{"formula": "Bi(0001)/Sn-ended CaSnO3(010) (orthorhombic perovskite structure) interface", "xc": "r2SCAN+rVV10", "remark": "this method failed a lab check: a work of adhesion's change between two substrates", "work of separation [J/m²]": 0.59, "work of adhesion (at most twice the metal's surface energy) [J/m²]": 0.59, "contact angle [degrees]": 28}
{"formula": "cubic PbSe(100)/tetragonal MgF2(100) interface", "xc": "r2SCAN+rVV10", "work of separation [J/m²]": 0.25, "shortest distance across [Å]": 3.05, "interface dipole [eV]": -0.35}
{"formula": "tetragonal Ni3P(100)/cubic SnF3(100) interface", "xc": "r2SCAN+rVV10", "remark": "this method failed a lab check: work of separation", "work of separation [J/m²]": 0.61}
{"formula": "rhombohedral KPrTe2(10-14)/chalcopyrite MgGeAs2(110) interface", "xc": "r2SCAN+rVV10", "work of separation [J/m²]": 0.51, "shortest distance across [Å]": 2.65, "interface dipole [eV]": -0.63}
{"formula": "hexagonal TiB2(10-11)/cubic Nb3Sn(110) interface", "xc": "r2SCAN+rVV10", "work of separation [J/m²]": 4.58, "shortest distance across [Å]": 2.26, "contact potential [eV]": 0.90}
{"formula": "trigonal Sb2Te(0001)/trigonal Si3N4(10-10) interface", "xc": "r2SCAN+rVV10", "remark": "this method failed a lab check: work of separation", "work of separation [J/m²]": 1.17}
{"formula": "orthorhombic Ni3B(010)/rhombohedral Sb2Te3(0001) interface", "xc": "r2SCAN+rVV10", "remark": "this method failed a lab check: work of separation", "work of separation [J/m²]": 2.48}
{"formula": "hexagonal VB2(10-11)/orthorhombic AlInN2(010) [wurtzite (10-10)] interface", "xc": "r2SCAN+rVV10", "remark": "this method failed a lab check: work of separation", "work of separation [J/m²]": 2.25}
{"formula": "cubic Fe(110)/bcc Na(110) interface", "xc": "r2SCAN+rVV10", "work of separation [J/m²]": 1.61, "shortest distance across [Å]": 2.80, "contact potential [eV]": 2.19}
{"formula": "W(110) on SrO(001) (rock salt structure)", "xc": "r2SCAN+rVV10", "remark": "this method failed a lab check: a work of adhesion's change between two substrates", "work of separation [J/m²]": 1.25, "work of adhesion (at most twice the metal's surface energy) [J/m²]": 1.25, "contact angle [degrees]": 133}
{"formula": "Fm-3m Th(100) on Immm LiC(011)", "xc": "r2SCAN+rVV10", "remark": "this method failed a lab check: work of separation", "work of separation [J/m²]": 1.27}
{"formula": "rhombohedral RbLaO2(0001)/cubic HfO2(111) interface", "xc": "r2SCAN+rVV10", "work of separation [J/m²]": 0.25, "shortest distance across [Å]": 3.32, "interface dipole [eV]": -1.45}
{"formula": "tetragonal InGaP2(100) [zincblende (110)]/α-ZnAl2S4(110) interface", "xc": "r2SCAN+rVV10", "work of separation [J/m²]": 0.65, "shortest distance across [Å]": 2.34, "interface dipole [eV]": -0.03}
{"formula": "cubic Sc3InN(100)/AlB2-type YSi2(10-10) interface", "xc": "r2SCAN+rVV10", "work of separation [J/m²]": 2.56, "shortest distance across [Å]": 1.88, "contact potential [eV]": -1.18}
{"formula": "P3121 Te(10-10) on I-4 ZnIn2Se4(001)", "xc": "r2SCAN+rVV10", "work of separation [J/m²]": 0.50, "shortest distance across [Å]": 2.85, "interface dipole [eV]": -0.40}
{"formula": "I4/mmm TiH2(101) on P63/mmc PtSb(10-10)", "xc": "r2SCAN+rVV10", "work of separation [J/m²]": 1.04, "shortest distance across [Å]": 2.38, "contact potential [eV]": -0.48}
{"formula": "rhombohedral Al4C3(0001)/orthorhombic BaTiO3(100) interface", "xc": "r2SCAN+rVV10", "work of separation [J/m²]": 1.75, "shortest distance across [Å]": 1.89, "interface dipole [eV]": -0.34}
{"formula": "cubic InP(110)/orthorhombic LaScO3(001) interface", "xc": "r2SCAN+rVV10", "work of separation [J/m²]": 1.27, "shortest distance across [Å]": 2.15, "interface dipole [eV]": 1.28}
{"formula": "cubic SrZrO3(110)/tetragonal InGaP2(100) [zincblende (110)] interface", "xc": "r2SCAN+rVV10", "work of separation [J/m²]": 1.42, "shortest distance across [Å]": 1.89, "interface dipole [eV]": -1.18}
{"formula": "cubic AlSb(110)/tetragonal Cu2ZnGeSe4(101) interface", "xc": "r2SCAN+rVV10", "work of separation [J/m²]": 0.88, "shortest distance across [Å]": 2.41, "interface dipole [eV]": -0.33}
{"formula": "Cu3Au(111)/WB(110) (α-MoB structure) interface", "xc": "r2SCAN+rVV10", "work of separation [J/m²]": 2.83, "work of adhesion (at most twice the metal's surface energy) [J/m²]": 2.83, "spacing [Å]": 1.84}
{"formula": "cubic NbO(100)/orthorhombic Zn2SnO4(001) [spinel (100)] interface", "xc": "r2SCAN+rVV10", "remark": "this method failed a lab check: work of separation", "work of separation [J/m²]": 3.34}
{"formula": "P-4m2 AlInAs2(100) [zincblende (110)] on C2/m As2Te3(201)", "xc": "r2SCAN+rVV10", "work of separation [J/m²]": 0.39, "shortest distance across [Å]": 2.59, "interface dipole [eV]": 0.19}
{"formula": "Fm-3m Mg2Ge(110) on I-42d ZnGeP2(110)", "xc": "r2SCAN+rVV10", "work of separation [J/m²]": 1.40, "shortest distance across [Å]": 2.39, "interface dipole [eV]": -0.89}
{"formula": "cubic TaIr3(100)/spinel Co3O4(100) interface", "xc": "r2SCAN+rVV10", "remark": "this method failed a lab check: work of separation", "work of separation [J/m²]": 4.61}
{"formula": "hexagonal Ti2AlC(0001)/tetragonal CoGa3(111) interface", "xc": "r2SCAN+rVV10", "work of separation [J/m²]": 3.87, "shortest distance across [Å]": 2.58, "contact potential [eV]": 0.30}
{"formula": "P63/mmc Zr(10-11) on P42/nmc Nb4O5(201)", "xc": "r2SCAN+rVV10", "work of separation [J/m²]": 3.09, "shortest distance across [Å]": 2.03, "contact potential [eV]": 0.09}
{"formula": "Zn(0001)/Si3N4(10−10) (β-silicon nitride structure) interface", "xc": "r2SCAN+rVV10", "remark": "this method failed its lab check", "work of separation [J/m²]": 1.56, "work of adhesion (at most twice the metal's surface energy) [J/m²]": 1.15, "contact angle [degrees]": 0}
{"formula": "orthorhombic YGe3(001)/cubic SrF2(111) interface", "xc": "r2SCAN+rVV10", "remark": "this method failed a lab check: work of separation", "work of separation [J/m²]": 0.69}
{"formula": "α2-Ti3Al(0001)/trigonal SrGeTeO6(0001) interface", "xc": "r2SCAN+rVV10", "remark": "this method failed a lab check: work of separation", "work of separation [J/m²]": 0.39}
{"formula": "cubic MgAl2O4(110)/tetragonal MnF2(100) interface", "xc": "r2SCAN+rVV10", "work of separation [J/m²]": 1.33, "shortest distance across [Å]": 1.91, "interface dipole [eV]": -0.24}
{"formula": "cubic CaF2(110)/tetragonal AlInP2(100) [zincblende (110)] interface", "xc": "r2SCAN+rVV10", "work of separation [J/m²]": 1.30, "shortest distance across [Å]": 1.80, "interface dipole [eV]": -2.55}